CdZn2O3 (Cc, no. 9) | Boltzmann equation in r2SCAN | share of the lattice thermal conductivity that is tunnelling between modes at 300 K by the Boltzmann equation in r2SCAN 2.11 % | ratio of the best direction's lattice thermal conductivity to the worst's at 300 K by the Boltzmann equation in r2SCAN 1.20 | lattice thermal conductivity in its worst direction at 300 K by the Boltzmann equation in r2SCAN 9.17 W/(m K) | mean width of the phonons, as a share of their frequency, at 300 K by the Boltzmann equation in r2SCAN 1.04 % | mean lattice thermal conductivity at 300 K by the Boltzmann equation in r2SCAN 10.16 W/(m K)
(101)-oriented KSrN4 surface (I41/amd, no. 141) | r2SCAN+rVV10 | work function 1.49 eV
Ca3MoO6 (R-3, no. 148) | r2SCAN | density 3.76 g/cm³ | energy above competing phases -1 meV/atom | cohesive energy 5.83 eV/atom
ThSiTe (I4/mmm, no. 139) | r2SCAN | shear modulus 44 GPa | Young's modulus 111 GPa
Mg2ZnO3 (P-3m1, no. 164), temperature: 300, bands: hse06, carriers: electrons, doping: 19 | AMSET (r2SCAN's bands fitted to HSE06's, without spin-orbit coupling) | mobility of electrons at 300 K by AMSET 157 cm²/(V s) | mobility of electrons at 300 K by AMSET along the second-best axis 160 cm²/(V s) | share of polar phonons in the pure crystal's scattering of electrons at 300 K 97 % | rate at which polar phonons scatter electrons in the pure crystal at 300 K 31.8 per ps | mobility with 10¹⁹ electrons per cm³ at 300 K by AMSET 127 cm²/(V s) | conductivity with 10¹⁹ electrons per cm³ at 300 K by AMSET 203 S/cm
ZrTa2N4 (C2/m, no. 12) | r2SCAN, from the optical spectrum | plasma energy of the free electrons 4.68 eV
RuBe2 (P63/mmc, no. 194) | r2SCAN, with independent particles | film's extinction coefficient k at 193 nm 1.67 | film's refractive index n at 193 nm 1.32 | thickness for an optical density of 3 at 193 nm 66 nm
Ca2CdSeS2 (Cmcm) | r2SCAN+rVV10 | theoretical least direct gap 2.67 eV
tetradymite-type Hf2PTe2 (R-3m) | Meep, on r2SCAN | wire-grid extinction ratio at 365 nm 35.4 dB | wire-grid transmittance at 365 nm 63 %
Rb2Cd(CO3)2 (R-3m, no. 166) | an optimally tuned hybrid (PBE-based) | tuned share of exact exchange at short range 40.5 % | spread of the Wannier function that it's tuned on 2.84 Å²
Mg2GeO4 (P-3m1, no. 164) | r2SCAN | theoretical band gap 4.30 eV [measured: Mg2GeO4 (spinel, Fd-3m): optical gap 5.1 eV (film, spectroscopic ellipsometry)]
GdTiO3 (Pnma, no. 62) | r2SCAN | shear modulus 81 GPa | Young's modulus 213 GPa